Simulation summary

Formula	Symmetry	Case	Method	Remark	Result	observed
wurtzite aluminum nitride	-	Be replacing Al complexed with Ge replacing Al, ground-state configuration in each charge state	r²SCAN	its two charges lie on unlike sites or axes; one charge would lose its carrier to a band; not checked against measurements	(0/+) CTL above the VBM -0.01 eV; rate of change with pressure of ET − EV for the (+1/0) level -16 meV/GPa; pressure coefficient of EC − ε(+1/0) 58 meV/GPa	-
diamond cubic Si	Fd-3m	Pt on Si's site next to interstitial H, in its lowest form at each charge	DD-r2SCAN	-	(0/+) CTL above the VBM 0.31 eV; rate of change with pressure of ET − EV for the (+1/0) level 1 meV/GPa; pressure coefficient of EC − ε(+1/0) -18 meV/GPa	-
rocksalt magnesium oxide	-	B replacing Mg complexed with Sc replacing Mg, ground-state configuration in each charge state	HSE06	not checked against measurements	(+/2+) CTL above the VBM 5.34 eV; rate of change with pressure of ET − EV for the (+2/+1) level -14 meV/GPa; pressure coefficient of EC − ε(+2/+1) 79 meV/GPa	-
zirconium silicate (ZrSiO₄)	I4₁/amd	Se replacing O	G0W0 from r2SCAN + r2SCAN relaxation energies	an unsure finite-size correction; the host's gap may be too narrow; not converged with the cell's size; not checked against measurements	(3+/4+) CTL above the VBM 2.31 eV	-
cubic yttrium oxide	-	Co replacing Y, on Y bonded to 6 O at 2.28 Å on average, magnetization 5 μB per cell at charge +3 and 6 μB per cell at charge +2	r²SCAN	the same atoms are lower as another defect; may be a broken-symmetry spin state; the spin is unsure; one charge would lose its carrier to a band; the host itself traps this carrier about as well; this method missed its lab check	(2+/3+) CTL above the VBM -0.39 eV; (2+/3+) CTL below the CBM 5.06 eV	-
monoclinic zirconia	P2₁/c	vanadium replacing Zr, total magnetic moment 2 μB for q = -1 and 3 μB for q = -2	HSE06	-	(2-/-) CTL above the VBM 4.48 eV; (2-/-) CTL below the CBM 0.81 eV	-
2H-molybdenum diselenide	-	vanadium replacing Mo	DD-RSH-CAM	not converged with the cell's size; less sure for a partly filled d or f shell; this method missed its lab check	(-/0) CTL above the VBM 0.29 eV; (-/0) CTL below the CBM 1.10 eV	-
AlInP₂	P4̄m2	Ca replacing In	r2SCAN with HSE06 band edges + a polaron self-interaction correction	may be too deep; this method missed its lab check	(-/0) CTL above the VBM 0.35 eV; (-/0) CTL below the CBM 1.92 eV	-
Bi3SbTe6	R-3m	As on Te's site, an ordered alloy, on the 6c site with 3 Bi neighbours at a mean 3.07 Å	DD-RSH-CAM + a hydrogenic model with r2SCAN's band mass	spin-orbit coupling matters here, and is left out; this method missed its lab check	(-/0) CTL above the VBM 0.00 eV; (-/0) CTL below the CBM 0.56 eV	-
B-niobium pentoxide	-	Cu replacing Nb	G0W0 from r2SCAN + r2SCAN relaxation energies	less sure for a partly filled d or f shell; the host's gap is unsure; a doubtful quasiparticle; not converged with the cell's size; not checked against measurements	(4-/3-) CTL above the VBM 4.14 eV	-
PZT 50/50 (Pb₂ZrTiO₆)	R3m	Ir replacing Ti	DD-RSH-CAM	spin-orbit coupling matters here, and is left out; less sure for a partly filled d or f shell; a charge may not be stable	(2+/3+) CTL above the VBM 0.21 eV; (2+/3+) CTL below the CBM 4.20 eV	-
stibnite Sb2S3	Pnma	Sc on Sb's site, on the 4c site with 5 S neighbours at a mean 2.70 Å	DD-RSH-CAM	less sure for a partly filled d or f shell	(0/2+) CTL above the VBM 0.47 eV; (0/2+) CTL below the CBM 1.35 eV; (2-/0) CTL above the VBM 1.45 eV; (2-/0) CTL below the CBM 0.37 eV	-
GeAsSe	Pnna	Bi replacing Se	DD-RSH-CAM	spin-orbit coupling matters here, and is left out; a charge may not be stable; this method missed its lab check	(+/3+) CTL above the VBM 0.00 eV; (+/3+) CTL below the CBM 2.46 eV	-
Nb on N's site in free-standing monolayer h-BN	-	-	r2SCAN+rVV10	such values missed their lab check	(+/2+) CTL above the VBM -1.68 eV; absolute (+2/+1) transition level (vacuum level = 0) -7.72 eV	-
tetragonal barium titanate	P4mm	Ir replacing Ba	HSE06	the perfect host is probably unstable at 0 K; spin-orbit coupling matters here, and is left out; less sure for a partly filled d or f shell; a charge may not be stable; the host's gap is unsure	(2+/3+) CTL above the VBM 1.08 eV; (2+/3+) CTL below the CBM 2.27 eV; (+/2+) CTL above the VBM 1.31 eV; (+/2+) CTL below the CBM 2.04 eV	-
disilicon dinitride oxide (Si₂N₂O)	Cmc2₁	Cr replacing Si, total magnetic moment 2 μB for q = 0 and 3 μB for q = -1	DD-r2SCAN	-	(-/0) CTL above the VBM 3.73 eV; (-/0) CTL below the CBM 4.32 eV	-
an extra Ti atom in amorphous Al2O3	-	mean over cells' lowest sites	r2SCAN+rVV10 on r2SCAN geometries	not checked against measurements; a learned potential made the glass	(3+/4+) CTL above the VBM 1.23 eV; (2+/3+) CTL above the VBM 2.81 eV	-
anosovite-type tantalum(V) nitride	-	Pd at an interstitial site	G0W0 from r2SCAN + r2SCAN relaxation energies	a lower state may be missing; less sure for a partly filled d or f shell; not converged with the cell's size; not checked against measurements	(0/2+) CTL above the VBM 1.18 eV	-
amorphous TiO₂ with one added Ni atom	-	averaged over the lowest-energy site in each cell	r2SCAN+rVV10 on r2SCAN geometries	not checked against measurements; a learned potential made the glass	(2+/3+) CTL above the VBM 0.78 eV	-
ferroelectric lithium tantalate	R3c	Ag replacing Ta	r2SCAN with HSE06 band edges	less sure for a partly filled d or f shell; the host's gap is unsure	(3-/2-) CTL above the VBM 2.78 eV; (3-/2-) CTL below the CBM 2.65 eV; (4-/3-) CTL above the VBM 3.46 eV; (4-/3-) CTL below the CBM 1.98 eV	-
amorphous Sc₂O₃ with one added Mo atom	-	averaged over the lowest-energy site in each cell	r²SCAN	not checked against measurements; a learned potential made the glass	(5+/6+) CTL above the VBM 1.15 eV; (4+/5+) CTL above the VBM 1.75 eV; (3+/4+) CTL above the VBM 2.53 eV; (0/3+) CTL above the VBM 3.63 eV	-
P on O's site in free-standing monolayer BiOCl	-	-	r2SCAN+rVV10 with spin–orbit coupling	such values missed their lab check	(-/+) CTL above the VBM 1.89 eV; (-/+) CTL below the CBM 0.96 eV; absolute (+1/-1) transition level (vacuum level = 0) -5.85 eV	-
tetragonal rutile tin dioxide	-	S replacing O, total magnetic moment 1 μB for q = +1 and 0 μB for q = 0	HISS	one charge is never the lowest (negative U); this method missed its lab check	(0/+) CTL above the VBM 1.68 eV; (0/+) CTL below the CBM 2.37 eV	-
zincblende cadmium telluride	-	Ni replacing Cd, total magnetic moment 2 μB for q = 0 and 1 μB for q = -1	r²SCAN	this method missed its lab check	(-/0) CTL above the VBM 0.99 eV; (-/0) CTL below the CBM 0.18 eV	CdTe (F-43m): defect level below the conduction band = 0.92 eV (for Ni, deep acceptor, Cd site)
YAG garnet	-	Ag replacing Y	HSE06	less sure for a partly filled d or f shell; a charge may not be stable; the host's gap may be too narrow	(0/+) CTL above the VBM 0.63 eV; (0/+) CTL below the CBM 5.66 eV	-
zinc-blende GaP	F-43m	S on P's site next to interstitial H, in its lowest form at each charge	DD-r2SCAN	the pair may not be bound; not checked against measurements	(0/2+) CTL above the VBM 0.62 eV; rate of change with pressure of ET − EV for the (+2/0) level -26 meV/GPa; pressure coefficient of EC − ε(+2/0) 8 meV/GPa	-
monoclinic HfO2	P21/c	C on O's site next to a vacancy of O, on the O site with 4 Hf neighbours at a mean 2.20 Å and the O site with 3 Hf neighbours at a mean 2.08 Å, net spin 0 μB at charge +2 and 1 μB at charge +1, in a metastable form at charge +1	DD-r2SCAN	it has rearranged away from the named sites; one charge is never the lowest (negative U)	(+/2+) CTL above the VBM 4.92 eV; (+/2+) CTL below the CBM 1.66 eV	-
HZO (HfZrO₄)	Pc	Y replacing Zr, total magnetic moment 1 μB for q = 0 and 0 μB for q = -1	r²SCAN	the same atoms are lower as another defect; the host itself traps this carrier about as well; this method missed its lab check	(-/0) CTL above the VBM 0.03 eV; (-/0) CTL below the CBM 4.44 eV	-
beta-Si3N4	P63/m	Al on Si's site next to C on Si's site, net spin 1 μB at charge 0 and 0 μB at charge -1, in a metastable form at charge -1	HISS	this method missed its lab check	(-/0) CTL above the VBM 2.22 eV; (-/0) CTL below the CBM 4.41 eV	-
tetragonal lead titanate	P4mm	Ir replacing Ti	r2SCAN with HSE06 band edges	spin-orbit coupling matters here, and is left out; less sure for a partly filled d or f shell; a charge may not be stable; a lower state may be missing; the host's gap is unsure	(3-/-) CTL above the VBM 2.82 eV; (3-/-) CTL below the CBM 0.24 eV	-
wurtzite zinc oxide	P6₃mc	P replacing O, spin-polarized, total moment 0 μB at charge state +3 and 1 μB at charge state +2, not the lowest-energy structure but a metastable one at charge state +3	HSE06	the same atoms are lower as another defect; it has rearranged away from the named sites; one charge is never the lowest (negative U)	(2+/3+) CTL above the VBM 2.00 eV; (2+/3+) CTL below the CBM 0.54 eV	-
free-standing TiS₃ monolayer with an H adatom	-	-	r2SCAN+rVV10 with spin–orbit coupling	depends on the cell's size; a carrier spreads over the cell; the same atoms are lower as another defect; such values missed their lab check	(0/+) CTL above the VBM 0.23 eV; (0/+) CTL below the CBM 0.29 eV; absolute (+1/0) transition level (vacuum level = 0) -5.36 eV	-